Calculated properties

At the harmonic transition-state theory on r2SCAN+rVV10//rev-vdW-DF2 level, the H-transfer step from adsorbed CH$_{2}$CCC to the Ru(0001) surface, CH$_{2}$CCC* → CHCCC* + H* (remark: the same calculation in rev-vdW-DF2 missed its lab check on barriers) shows a log10 of the forward rate coefficient in s⁻¹ at 200 °C of 8.4, a log10 of the forward rate coefficient in s⁻¹ at 300 °C of 9.3, a log10 of the forward rate coefficient in s⁻¹ at 400 °C of 9.9 and a log10 of the reverse reaction rate per site in s⁻¹ at unit coverages and 300 °C of 6.2. At the harmonic transition-state theory on rev-vdW-DF2 level, the reaction MoHBr3* → MoBr3* + H* on Mo(110) (remark: this method missed its lab check on barriers; the path may rise further; only an estimate, as no saddle converged; a reactant or product has no intact minimum; further bonds break past the saddle) shows a log10 of the forward rate coefficient in s⁻¹ at 200 °C of 9.9, a log10 of the forward rate coefficient in s⁻¹ at 300 °C of 10.3 and a log10 of the forward rate coefficient in s⁻¹ at 400 °C of 10.6.